Computed values

* ZnInGaAs2S in Cm, donors: 5, acceptors: 5, bias: 0.3: HSE06 with spin-orbit coupling computed excess of its least direct gap over that gap 0.00 eV, density-of-states mass of the n side's electrons 0.12 mₑ